Calculated properties

| Compound | Symmetry | Functional | Remark | Formation energy [eV per atom] |
|---|---|---|---|---|
| ScBi<sub>3</sub>Se<sub>4</sub>Te<sub>2</sub> | Cm, No. 8 | r2SCAN+D3(BJ) | - | -0.71 |
| GaIn4As5 | Cm | DFT-PBEsol | - | -0.21 |
| Ca<sub>2</sub>Bi<sub>3</sub> | Immm, No. 71 | r2SCAN-L | doubtful: it includes the strain energy of another functional's geometry | -0.65 |
| InGaS2 | I4/mcm | SCAN+rVV10 | doubtful: it includes the strain energy of another functional's geometry | -0.73 |